First-principles data

Compound  Space group  Theory  Remark  γ_surf [J m⁻²]
Li2Ta5Ru3Ir3Al2Sn3 (110)  C2, #5  r2SCAN  may be polar  2.18